First-principles data

GaP(100)/LaCuOSe(101) / r2SCAN+rVV10 with HSE06 band edges / valence band discontinuity ΔEv (positive if higher in GaP) 0.503 eV / conduction band discontinuity ΔEc (positive if higher in GaP) 0.0911 eV
I4/mmm Ba4As2O(110) on P63mc CdSe(10-10), fit 2 / r2SCAN+rVV10 with HSE06 band edges / valence band discontinuity ΔEv (positive if higher in Ba4As2O) 1.71 eV / conduction band discontinuity ΔEc (positive if higher in Ba4As2O) 1.38 eV
PbS(100)/Ag2SO4(001) / r2SCAN+rVV10 with HSE06 band edges / valence band discontinuity ΔEv (positive if higher in PbS) 1.69 eV / conduction band discontinuity ΔEc (positive if higher in PbS) -1.03 eV
Fm-3m GeTe(110) on Fd-3m Mg2GeO4(110) / r2SCAN+rVV10 with HSE06 band edges / valence band discontinuity ΔEv (positive if higher in GeTe) 3.84 eV / conduction band discontinuity ΔEc (positive if higher in GeTe) -1.13 eV
SrO2(001)/K3AuO(110), lattice match 2 / r2SCAN+rVV10 with HSE06 band edges / valence band discontinuity ΔEv (positive if higher in SrO2) -2.84 eV / conduction band discontinuity ΔEc (positive if higher in SrO2) 0.457 eV
MnTiO3(01-12)/WSe2(0001) / r2SCAN+rVV10 with HSE06 band edges / valence band discontinuity ΔEv (positive if higher in MnTiO3) -0.670 eV / conduction band discontinuity ΔEc (positive if higher in MnTiO3) 1.27 eV
Sr2Sn(100)/SnWO4(010) / r2SCAN+rVV10 with HSE06 band edges / valence band discontinuity ΔEv (positive if higher in Sr2Sn) 1.45 eV / conduction band discontinuity ΔEc (positive if higher in Sr2Sn) 0.198 eV
HfO2(010) [Pbca]/Cs2ZrCl6(100) / r2SCAN+rVV10 with HSE06 band edges / valence band discontinuity ΔEv (positive if higher in HfO2) -0.274 eV / conduction band discontinuity ΔEc (positive if higher in HfO2) 0.812 eV
ferroelectric orthorhombic ZrO2(110)/KPrS2(10-14) / r2SCAN+rVV10 with HSE06 band edges (remark: 4f levels left out) / valence band discontinuity ΔEv (positive if higher in ZrO2) -1.96 eV / conduction band discontinuity ΔEc (positive if higher in ZrO2) 0.470 eV
FeP2(001)/trigonal SiO2(10-10), lattice match 2 / r2SCAN+rVV10 with HSE06 band edges / valence band discontinuity ΔEv (positive if higher in FeP2) 4.47 eV / conduction band discontinuity ΔEc (positive if higher in FeP2) -1.78 eV
Pnma LaYO3(110) on Pnma SrZnO2(001) / r2SCAN+rVV10 with HSE06 band edges / valence band discontinuity ΔEv (positive if higher in LaYO3) -0.754 eV / conduction band discontinuity ΔEc (positive if higher in LaYO3) 1.75 eV
CuBr(110)/CuInS2(110) / r2SCAN+rVV10 with HSE06 band edges / valence band discontinuity ΔEv (positive if higher in CuBr) -0.488 eV / conduction band discontinuity ΔEc (positive if higher in CuBr) 0.510 eV
R-3 BaSnF6(10-10) on P63mc CdSe(11-20) / r2SCAN+rVV10 with HSE06 band edges / valence band discontinuity ΔEv (positive if higher in BaSnF6) -5.34 eV / conduction band discontinuity ΔEc (positive if higher in BaSnF6) 0.953 eV
CaMg2As2(0001)/c-BN(100) / r2SCAN+rVV10 with HSE06 band edges / valence band discontinuity ΔEv (positive if higher in CaMg2As2) 0.882 eV / conduction band discontinuity ΔEc (positive if higher in CaMg2As2) -3.07 eV
YScO3(100)/Cu3VSe4(110) / r2SCAN+rVV10 with HSE06 band edges / valence band discontinuity ΔEv (positive if higher in YScO3) -2.08 eV / conduction band discontinuity ΔEc (positive if higher in YScO3) 2.53 eV
C2/m Gd3BiO3(100) on R-3m Ba3Nb2O8(01-12) / r2SCAN+rVV10 with HSE06 band edges (remark: 4f levels left out) / valence band discontinuity ΔEv (positive if higher in Gd3BiO3) 5.46 eV / conduction band discontinuity ΔEc (positive if higher in Gd3BiO3) -0.112 eV
CdTe(110)/SrO(100) / r2SCAN+rVV10 with HSE06 band edges / valence band discontinuity ΔEv (positive if higher in CdTe) 1.06 eV / conduction band discontinuity ΔEc (positive if higher in CdTe) -2.42 eV
CaMg2Sb2(0001)/GaAs(111)A, lattice match 2 / r2SCAN+rVV10 with HSE06 band edges / valence band discontinuity ΔEv (positive if higher in CaMg2Sb2) 0.0555 eV / conduction band discontinuity ΔEc (positive if higher in CaMg2Sb2) -0.0760 eV
LaAsTe(001)/Ag2BaS2(0001) / r2SCAN+rVV10 with HSE06 band edges / valence band discontinuity ΔEv (positive if higher in LaAsTe) 1.22 eV / conduction band discontinuity ΔEc (positive if higher in LaAsTe) -0.313 eV
trigonal La2O3(0001)/Ge(111) / r2SCAN+rVV10 with HSE06 band edges / valence band discontinuity ΔEv (positive if higher in La2O3) -4.03 eV / conduction band discontinuity ΔEc (positive if higher in La2O3) 0.573 eV
Fm-3m TmN(100) on P42/mnm MgSb2O6(100) / r2SCAN+rVV10 with HSE06 band edges (remark: 4f levels left out) / valence band discontinuity ΔEv (positive if higher in TmN) 2.16 eV / conduction band discontinuity ΔEc (positive if higher in TmN) -0.175 eV
BaSb2O6(11-20)/AlInAs2(001) [zincblende (100)] / r2SCAN+rVV10 with HSE06 band edges / valence band discontinuity ΔEv (positive if higher in BaSb2O6) -3.58 eV / conduction band discontinuity ΔEc (positive if higher in BaSb2O6) -0.110 eV
NbRuSb(100)/SiSe2(010) / r2SCAN+rVV10 with HSE06 band edges / valence band discontinuity ΔEv (positive if higher in NbRuSb) 1.06 eV / conduction band discontinuity ΔEc (positive if higher in NbRuSb) -0.606 eV
Pnnm PtO2(110) on F-43m ZnTe(100), fit 2 / r2SCAN+rVV10 with HSE06 band edges / valence band discontinuity ΔEv (positive if higher in PtO2) -0.230 eV / conduction band discontinuity ΔEc (positive if higher in PtO2) -0.150 eV
Fm-3m PbTe(111) on Fm-3m ZrO2(111) / r2SCAN+rVV10 with HSE06 band edges / valence band discontinuity ΔEv (positive if higher in PbTe) 3.42 eV / conduction band discontinuity ΔEc (positive if higher in PbTe) -1.19 eV
Cu2O(110)/KPrS2(10-14) / r2SCAN+rVV10 with HSE06 band edges (remark: 4f levels left out) / valence band discontinuity ΔEv (positive if higher in Cu2O) 0.823 eV / conduction band discontinuity ΔEc (positive if higher in Cu2O) -0.301 eV
BaCl2(001)/SnO2(100), lattice match 2 / r2SCAN+rVV10 with HSE06 band edges / valence band discontinuity ΔEv (positive if higher in BaCl2) 0.558 eV / conduction band discontinuity ΔEc (positive if higher in BaCl2) 3.96 eV
Ta3N5(001)/GaSb(110) / r2SCAN+rVV10 with HSE06 band edges / valence band discontinuity ΔEv (positive if higher in Ta3N5) -1.79 eV / conduction band discontinuity ΔEc (positive if higher in Ta3N5) -0.168 eV
NiWO4(010)/rhombohedral Al2O3(01-12) / r2SCAN+rVV10 with HSE06 band edges / valence band discontinuity ΔEv (positive if higher in NiWO4) -0.183 eV / conduction band discontinuity ΔEc (positive if higher in NiWO4) -4.49 eV
LiC(112)/MoSe2(0001), lattice match 2 / r2SCAN+rVV10 with HSE06 band edges / valence band discontinuity ΔEv (positive if higher in LiC) -1.58 eV / conduction band discontinuity ΔEc (positive if higher in LiC) 1.66 eV
rhombohedral LaAlO3(0001)/Si2N2O(110) / r2SCAN+rVV10 with HSE06 band edges / valence band discontinuity ΔEv (positive if higher in LaAlO3) -1.93 eV / conduction band discontinuity ΔEc (positive if higher in LaAlO3) -3.34 eV
F-43m TmNiSb(110) on Fm-3m SrO(100) / r2SCAN+rVV10 with HSE06 band edges (remark: 4f levels left out) / valence band discontinuity ΔEv (positive if higher in TmNiSb) 3.31 eV / conduction band discontinuity ΔEc (positive if higher in TmNiSb) -1.08 eV